Simulation summary

Task: estimate the r2SCAN result for MgZr3Pt2 in #123.
Answer: bulk modulus 127 GPa

Q: What does MACE-MPA-0 (machine-learned potential) give for Au3Si in #221?
A: The formation enthalpy is 0.19 eV per atom.

Q: What does PBEsol give for Cs2ThI6 in #225 (remark: without LO-TO splitting)?
A: The ω_max(Γ) is 151 cm-1.

As measured, unstrained Sc2S3 (Fddd) has a band gap of 2.78 eV.
Task: estimate the LAK result for scandium(III) sulfide in #70 (-1.6% uniaxial strain along [001]).
Answer: calculated direct gap E_g,dir 1.607 eV

Task: estimate the PBEsol result for Y3Cu4Ge4 in Immm (+3% uniaxial strain along [001], other dimensions held).
Answer: calculated E_g 0.00 eV

Task: estimate the LDA result for SrCF in #12.
Answer: electron effective mass 0.84 m_e

Experimentally, unstrained PbO2 (P42/mnm) has a refractive index of 2.3 (at 589 nm).
Q: What does SCAN+rVV10 give for plattnerite (lead dioxide) (+2% biaxial strain in the (001) plane)?
A: The optical reflectance for 589 nm light is 20.29 %, the optical constant n at 589 nm is 2.444, the absorption index k at 589 nm is 0.635, the optical constant n at 193 nm is 1.737 and the absorption index k at 193 nm is 0.810.

Q: What does HSE06 give for RbCuMnTe2 in I-4m2 (-1.2% uniaxial strain along [001])?
A: The magnetic moment per atom is 1.00 μB/atom.

Q: What does r2SCAN give for Ba6Mo2N6O in R-3?
A: The hole conductivity effective mass (directional harmonic mean) is 1.072 m_e, the isotropic shear modulus μ (Hill approximation) is 24.59 GPa, the E_VRH is 64.08 GPa, the elastic stiffness constant C11 is 100.1 GPa and the elastic stiffness constant C12 is 37.29 GPa.

Q: What does mBEEF give for L12 TiAl3 in Pm-3m (-3% uniaxial strain along [110])?
A: The DOS within ~0.2 eV of E_F is 0.537 states/eV per atom, the average electron speed at the Fermi level is 5.317 10⁵ m/s, the E(ε) − E(0) is 10.76 meV atom⁻¹ and the applied uniaxial stress (σ > 0 for tension) is -6.598 GPa.

Q: What does PBEsol give for Sr2RuRhO6 in #148?
A: The formation enthalpy is -1.82 eV per atom.

Task: estimate the r2SCAN result for Ir7Fe2 in #162 (remark: not the ground state).
Answer: magnetic moment per atom 0.73 μB/atom